{"formula": "180° domain wall on the (10-10) plane in wurtzite BeO", "case": "the zigzag inversion boundary IDB*, at -2% biaxial strain across the polar axis", "xc": "r2SCAN+rVV10", "mean bond length dav of Be away from the domain wall [Å]": 1.624, "Be mean bond length (domain wall) [Å]": 1.616, "mean bond length lav of Be at the top of the barrier to domain-wall motion [Å]": 1.607}
{"formula": "MgO in the rock-salt structure with Be occupying 4 of the 16 Mg sites in the cell", "case": "one quasi-random cell, (111) film clamped to the lattice of VN, space group P1", "xc": "r2SCAN+rVV10", "remark": "not checked against measurements; for one orientation of the dopants", "mean distance between beryllium and its coordinating neighbours [Å]": 1.599, "shortest Be bond length [Å]": 1.519, "effective CN of Be atoms": 3, "maximum displacement of beryllium atoms from their ideal sites [Å]": 0.99, "mean distance between magnesium and its coordinating neighbours [Å]": 2.068, "shortest Mg bond length [Å]": 1.964}
{"formula": "MgO in the rock-salt structure with Be occupying 4 of the 16 Mg sites in the cell", "case": "one quasi-random cell, (001) film at +2% biaxial strain, space group P1", "xc": "r2SCAN+rVV10", "remark": "not checked against measurements", "mean distance between beryllium and its coordinating neighbours [Å]": 1.597, "shortest Be bond length [Å]": 1.549, "effective CN of Be atoms": 3, "maximum displacement of beryllium atoms from their ideal sites [Å]": 0.98, "mean distance between magnesium and its coordinating neighbours [Å]": 2.091, "shortest Mg bond length [Å]": 1.973}
{"formula": "MgO in the rock-salt structure with Be occupying 2 of the 16 Mg sites in the cell", "case": "one quasi-random cell, stress-free, space group Cm", "xc": "r2SCAN+rVV10", "remark": "not checked against measurements", "mean distance between beryllium and its coordinating neighbours [Å]": 1.627, "shortest Be bond length [Å]": 1.595, "effective CN of Be atoms": 3, "maximum displacement of beryllium atoms from their ideal sites [Å]": 0.78, "mean distance between magnesium and its coordinating neighbours [Å]": 2.083, "shortest Mg bond length [Å]": 1.988}
{"formula": "rock-salt MgO with 2 Be for Mg in 16 formula units", "case": "one quasi-random cell, (001) film clamped to the lattice of NbN, space group P1", "xc": "r2SCAN+rVV10", "remark": "not checked against measurements", "mean distance between beryllium and its coordinating neighbours [Å]": 1.613, "shortest Be bond length [Å]": 1.576, "effective CN of Be atoms": 3, "maximum displacement of beryllium atoms from their ideal sites [Å]": 0.95, "mean distance between magnesium and its coordinating neighbours [Å]": 2.100, "shortest Mg bond length [Å]": 1.963}
{"formula": "8-formula-unit brookite TiO2 cell containing 1 Be in place of Ti and 1 vacant O site", "case": "lowest arrangement found, stress-free, space group P1", "xc": "r2SCAN+rVV10", "remark": "not checked against measurements; the brookite cell is partly reconstructed; the brookite cell's phonons weren't tested", "mean distance between beryllium and its coordinating neighbours [Å]": 1.652, "effective CN of Be atoms": 3.6, "mean distance between titanium and its coordinating neighbours [Å]": 1.916, "effective CN of Ti atoms": 5.2}
{"formula": "wurtzite MgO with 12 Be for Mg in 16 formula units", "case": "lowest arrangement found, stress-free, space group Pmn21", "xc": "r2SCAN+rVV10", "remark": "not checked against measurements; the wurtzite cell's phonons weren't tested", "mean distance between beryllium and its coordinating neighbours [Å]": 1.658, "effective CN of Be atoms": 3.9, "mean distance between magnesium and its coordinating neighbours [Å]": 1.938, "effective CN of Mg atoms": 4}